Simulation summary

a Si dangling bond (backed by two O and one Si) near the interface of SiO2 on Si(001) (model 2), 0.9 Å into the amorphous SiO2 from interface 1, total charge 0, reaction: Si-H + H2S → Si-SH + H2 by r²SCAN + harmonic transition-state theory (remark: one path at one site in one model; only H's modes are counted; no tunnelling; not checked against measurements) => kinetic isotope effect on the forward rate, hydrogen over deuterium (at 125 °C) 3.3, kinetic isotope effect on the forward rate, hydrogen over deuterium (at 400 °C) 2.2, kinetic isotope effect on the reverse rate, hydrogen over deuterium (at 125 °C) 3.2, kinetic isotope effect on the reverse rate, hydrogen over deuterium (at 400 °C) 2.4
dangling bond of Si3≡Si• type near the Si(001)/HfO<sub>2</sub> interface, 0.7 Å into the Si from interface 2, the lower (001) face of Si against HfO2, total charge 0, reaction: Si-H + H2O → Si-OH + H2 by r²SCAN + harmonic transition-state theory (remark: one path at one site in one model; an end point may not be fully relaxed; more than one step, with one saddle converged; only H's modes are counted, with one too many at the saddle; no tunnelling; not checked against measurements) => kinetic isotope effect on the forward rate, hydrogen over deuterium (at 125 °C) 1.1, kinetic isotope effect on the forward rate, hydrogen over deuterium (at 400 °C) 1.1
V_O defect in the interface region of a-Hf<sub>0.5</sub>Zr<sub>0.5</sub>O<sub>2</sub> on a-SiO<sub>2</sub>, 5.4 Å into the amorphous SiO2 from interface 1, total charge 0, reaction: Si-Si + H2 → Si-H + H-Si by r²SCAN + harmonic transition-state theory (remark: one path at one site in one model; only H's modes are counted; no tunnelling; not checked against measurements) => kinetic isotope effect on the forward rate, hydrogen over deuterium (at 125 °C) 1.4, kinetic isotope effect on the forward rate, hydrogen over deuterium (at 400 °C) 1.7
oxygen vacancy (V_O) in the vicinity of the β-Ga<sub>2</sub>O<sub>3</sub>(-201)/amorphous SiO<sub>2</sub> interface, 1.2 Å into the β-Ga2O3 from interface 2, total charge +1, reaction: H in the O vacancy → the vacancy + H on a nearby anion by r²SCAN + harmonic transition-state theory (remark: one path at one site in one model; may include a change elsewhere in the stack; only H's modes are counted; no tunnelling; not checked against measurements) => kinetic isotope effect on the forward rate, hydrogen over deuterium (at 125 °C) 2.1, kinetic isotope effect on the forward rate, hydrogen over deuterium (at 400 °C) 1.7, kinetic isotope effect on the reverse rate, hydrogen over deuterium (at 125 °C) 3.4, kinetic isotope effect on the reverse rate, hydrogen over deuterium (at 400 °C) 2.1
a Ge dangling bond (backed by two Si and one Ge) near the interface of SiO2 on relaxed Si0.5Ge0.5(001), 0.5 Å into the Si0.5Ge0.5 from interface 2, total charge +1, reaction: Ge-H + H on an anion → bare Ge + H2 by r²SCAN + harmonic transition-state theory (remark: one path at one site in one model; only H's modes are counted; no tunnelling; the same calculation in HSE06 missed its lab check) => kinetic isotope effect on the forward rate, hydrogen over deuterium (at 125 °C) 2.8, kinetic isotope effect on the forward rate, hydrogen over deuterium (at 400 °C) 2.0, kinetic isotope effect on the reverse rate, hydrogen over deuterium (at 125 °C) 1.8, kinetic isotope effect on the reverse rate, hydrogen over deuterium (at 400 °C) 1.9
As3≡Ga• dangling bond near the Al<sub>2</sub>O<sub>3</sub>/In<sub>0.5</sub>Ga<sub>0.5</sub>As(110) interface, 1.2 Å into the In0.5Ga0.5As from interface 1, the upper (110) face of In0.5Ga0.5As against Al2O3, total charge 0, reaction: Ga-H → bare Ga + H on a nearby anion by r²SCAN + harmonic transition-state theory (remark: one path at one site in one model; only H's modes are counted; no tunnelling; not checked against measurements) => kinetic isotope effect on the forward rate, hydrogen over deuterium (at 125 °C) 1.9, kinetic isotope effect on the forward rate, hydrogen over deuterium (at 400 °C) 1.6, kinetic isotope effect on the reverse rate, hydrogen over deuterium (at 125 °C) 5.3, kinetic isotope effect on the reverse rate, hydrogen over deuterium (at 400 °C) 2.8